Simulation summary

Task: estimate the GGA-PBEsol result for the (10-14) face of Sc2AsSe in R-3m.
Answer: work function 3.5 eV